Computed values

hydrogen interstitial defect in a-In-Ga-O, In/Ga = 1/2 (structure 2, 180 atoms per cell) was studied in r²SCAN (remark: a learned potential made the glass; the activation energy is too high, to judge by measurements), where its macroscopic migration barrier, highest saddle on the easiest long-range path minus deepest-site energy, q = +1 equals 1.15 eV.
Within r²SCAN, interstitial H in amorphous In-Si oxide (In:Si = 5:1) (155-atom sample no. 6) (remark: a learned potential made the glass; the activation energy is too high, to judge by measurements on In-Ga-Zn oxides) is found to have a macroscopic migration barrier, highest saddle on the easiest long-range path minus deepest-site energy, q = +1 of 1.62 eV.
Within HSE06, hydrogen interstitial defect in amorphous In-Ga-Sn oxide of metal composition In:Ga:Sn = 4:1:1 (structure 6, 155 atoms per cell) (remark: a learned potential made the glass; the activation energy is too high, to judge by measurements on In-Ga-Zn oxides) is found to have a macroscopic migration barrier, highest saddle on the easiest long-range path minus deepest-site energy, q = +1 of 1.54 eV.
hydrogen interstitial defect in amorphous In-Ga-Zn oxide of metal composition In:Ga:Zn = 3:2:1 (structure 1, 174 atoms per cell) was studied in r²SCAN (remark: a learned potential made the glass; the activation energy is too high, to judge by measurements), where its macroscopic migration barrier, highest saddle on the easiest long-range path minus deepest-site energy, q = +1 equals 1.16 eV.